DFT results

[r2SCAN molecular dynamics] chlorinated monoclinic HfO2(-111), with 2.3 terminal Cl and 6.9 bridging Cl per nm², one impact of a neutral 50 eV Ar atom, incident along the normal, aimed at a point 0.1 Å from the middle of the widest gap between the top atoms, on a line that passes 0.14 Å from O 0.6 Å below the top and 1.89 Å from Hf 0.1 Å below the top, slab at 0 K, depths below the host's highest atom, negative above it (remark: the slab is thin for this impact; one trajectory, not a mean): depth of the impinging particle after 26.9 fs of simulation time = -0.93 angstrom, depth of the impinging particle after 30.2 fs of simulation time = -0.55 angstrom, depth of the impinging particle after 62.5 fs of simulation time = 1.49 angstrom, depth of the impinging particle after 102.2 fs of simulation time = 3.36 angstrom, depth of the impinging particle after 207.8 fs of simulation time = 2.39 angstrom, depth of the impinging particle after 330.8 fs of simulation time = 0.90 angstrom